Simulation summary

- amorphous InGaZnO4 (cooled at 270 K/ps), 14 non-hydroxyl O atoms (those within 4 Å of the defect) at interstitial H (charge -1; as a hydroxyl; nearest metals Ga at 2.5 Å, Ga at 2.6 Å, Zn at 2.6 Å, In at 2.7 Å and Ga at 2.8 Å): DFT-r2SCAN (remark: not checked against measurements; a learned potential made the glass; it may ionize in a larger cell; metals trap two of the electrons, and in HSE06 such forms are almost never as stable as charge +1; includes a lasting rearrangement of the glass; without the cell's charged background, about 0.2 eV higher per unit of positive charge) average defect-induced change in the initial-state O 1s binding energy of the same atoms 0.05 eV
- pristine TiN(100), reaction Et2S → C4H9S* + H* (by C-H scission, on the surface's metal atoms; Et2S = diethyl sulfide), 1.16 nm² supercell, gas pressure 10 Pa: transition-state theory on optB88-vdW//r2SCAN+rVV10 (remark: r2SCAN+rVV10 missed its lab check on sticking probabilities; assumes that the H is carried off; with estimated vibrations) base-10 logarithm of the per-site net rate in s⁻¹ at 150 °C, assuming no competing reactions -5.0, base-10 logarithm of the per-site net rate in s⁻¹ at 250 °C, assuming no competing reactions -3.7, base-10 logarithm of the per-site net rate in s⁻¹ at 350 °C, assuming no competing reactions -2.8, base-10 logarithm of the per-site net rate in s⁻¹ at 450 °C, assuming no competing reactions -2.2
- rupture of the Si–N bond of Si(NHSiH₃)₂F-NHSiH₃ (a molecular model of silicon nitride) by the OH⁻ anion together with the N(CH₃)₄⁺ cation in water, 3 additional explicit water molecules, 1 M preassociated etchant, associative pathway: r2SCAN-D4/SMD//B3LYP-D4 (remark: this method missed its lab check) G_rel of the reactant complex (RC) at 25 °C, with the infinitely separated reactants set to zero 15.7 kJ mol⁻¹, first transition-state free energy referenced to the reactants at infinite separation (silicon–oxygen bond formation, 25 °C) 31.7 kJ mol⁻¹, relative Gibbs energy of intermediate 1 (adduct, 25 °C, separated reactants = 0) -17.8 kJ mol⁻¹, ΔG of the second intermediate vs. separated reactants (adduct, 25 °C) 9.2 kJ mol⁻¹, G(TS3, Si-N breaking + H transfer) − G(separated reactants) at 25 °C 10.8 kJ mol⁻¹, free energy of the product complex with respect to the isolated reactants at 25 °C -39.3 kJ mol⁻¹
- rock salt Al0.83Sc0.17N with compensating vacancies on 4.17% of the cation sites and compensating vacancies on 4.17% of the N sites, stress-free, Al₃₈Sc₈N₄₆ SQS supercell, one configuration: r2SCAN+rVV10 cell parameter a 4.136 Å
- H in an interstitial site of the Σ3 (112)[11̄0] symmetrical tilt boundary in CsCl-structured RuAl, areal solute density 1/0.87 nm⁻²: DFT-PBEsol (remark: not checked against measurements) lowest segregation energy relative to an interstitial site in bulk RuAl (negative = favored) -0.35 eV
- monoclinic gallium sesquioxide, substitutional C on the O site (C_O), charge +3, spin 1/2, on the O site with 3 Ga at a mean 1.91 Å, about C1 symmetry, nucleus: Ga with 3 O at 1.81 to 1.86 Å and 1 C at 2.01 Å, 2.01 Å from the atom with the most spin: DD-PBE0 on HSE06 geometries (remark: this charge is never the stable one; the isotropic part lacks core polarization) A_iso(⁶⁹Ga) 52.1 MHz, axial hyperfine coupling constant b of ⁶⁹Ga (with A∥ = a + 2b) 15.5 MHz
- NbP (niobium monophosphide) in I4₁md, tetragonal, freestanding [100]-oriented nanowire, 0.99 nm in diameter,, wire stoichiometry Nb₈P₈, 16 atoms in the 1D unit cell: DFT-r2SCAN (remark: magnetic here, unlike the bulk, perhaps spuriously) mean bond-length relaxation (d_relaxed − d_ideal)/d_ideal from the ideal cut -1.7 %, maximum wire width measured from nucleus to nucleus 8.9 Å
- CH₃OH* + F* -> CH₃O* + HF* on W (110): rev-vdW-DF2 TS O···H distance (bond cleavage) 2.31 Å, H-F bond length in the transition state (forming bond) 0.95 Å, abs(ν_imag) at the TS, rigid slab 352 cm-1, Bader charge on the adsorbate in the transition state (net) -0.69 e, ZPE correction to Ea,fwd -0.08 eV
- gaseous SiO(OH), name: hydroxooxosilicon: binary-encounter-Bethe (BEB) theory on Hartree-Fock orbitals with an ωB97M-V threshold (remark: not checked against measurements) electron-impact ionization rate constant (Maxwellian EEDF, Te = 2 eV) 8.7e-17 m³/s, electron-impact ionization rate constant (Maxwellian EEDF, Te = 3 eV) 8.2e-16 m³/s, electron-impact ionization rate constant (Maxwellian EEDF, Te = 5 eV) 6.1e-15 m³/s, electron-impact ionization rate constant (Maxwellian EEDF, Te = 10 eV) 3.5e-14 m³/s
- heterostructure of SiO₂ on 4H-SiC with (112̄0) substrate orientation, Si atom (bonded to 3 O at 1.58 to 1.76 Å and 1 C at 1.85 Å; 3.3 Å from the defect's centre; 0.8 Å into the amorphous SiO2 from the interface) at interstitial C (charge +2; 0.7 Å into the amorphous SiO2 from the interface) in a stack: r2SCAN ΔSCF on HSE06 geometries (remark: atoms' shifts narrowly missed their lab check; one small model of the interface; atoms move off their sites; the frozen core made Si's shifts 12% too large in test molecules; includes this model's interface dipole) shift in the silicon 2p core-electron binding energy from its mean inside the pristine 4H-SiC 3.38 eV
- alpha-quartz SiO2 in P3221, Sn on Si's site next to interstitial F, charge 0, spin 1/2, about C1 symmetry, nucleus: Si with 4 O at 1.60 to 1.62 Å, 3.81 Å from the atom with the most spin: r2SCAN on HSE06 geometries (remark: HSE06, which gave the structure, may spread the hole too far; the isotropic part lacks core polarization) isotropic HFCC of ²⁹Si 0.52 MHz, axial spin-dipolar term b of the ²⁹Si A-tensor (A∥ = a_iso + 2b) -0.39 MHz
- pseudomorphic Cu on fcc Co(100): r2SCAN+rVV10 (remark: this method missed its lab check on wetting) wetting energy per atom for monolayer 1 (relative to unstrained bulk metal, negative if wetting is favorable) -0.08 eV, layer-resolved formation energy per atom, ML 2, relative to unstrained bulk metal -0.01 eV, layer-resolved formation energy per atom, ML 3, relative to unstrained bulk metal -0.02 eV, areal energy cost of depositing the first monolayer from the bulk metal (negative if favorable) -0.20 J m⁻², −E_ads per atom for the first monolayer, relative to free atoms (positive = bound) 4.21 eV, overlayer-to-subsurface energy difference per atom, E_sub − E_surf, for the first ML capped by one substrate layer 0.49 eV
- rock-salt zirconium monophosphide: RPBE + Boltzmann transport (remark: the same calculation in r2SCAN missed its lab check; the mean free path is too short for Boltzmann transport to be reliable) electron mean free path λ at 295 K, from the ρλ product and the phonon-limited resistivity 3.29 nm, λe (current-weighted, T = 295 K) 3.48 nm
- gas-phase reaction Al(N(CH3)2)2Cp → Al(N(CH3)2)(CH3N)Cp + CH3: PBE0-D3(BJ) (remark: not checked against measurements) molar enthalpy of reaction at 298 K 336.0 kJ mol⁻¹, entropy of reaction at 298 K and 1 bar 184 J/(mol K)
- amorphous InGaO_x (In/Ga = 1/1), O atom (bonded to 2 In and 1 Ga at 1.86 to 2.07 Å), quenched, defect-free, sample ID 2: DFT-r2SCAN (remark: such values missed their lab check; a learned potential made the glass) ¹⁷O quadrupolar coupling constant C_Q 5.44 MHz, quadrupolar asymmetry 0.23
- Ti₂N (dititanium nitride) in P4₂/mnm, tetragonal, H interstitial defect (Hᵢ), most favorable position, H 4-fold coordinated by Ti, with respect to H in gaseous H₂: RPBE on rescaled r2SCAN geometries (remark: not checked against measurements) solution energy without ZPE correction -0.28 eV, heat of solution with the ZPE correction calculated in r2SCAN -0.21 eV